compound & space group & functional & magnetization M [μ_B/atom] \\
\hline
FeRhIr$_4$ & Pmmm, orthorhombic & r2SCAN meta-GGA & 0.42 \\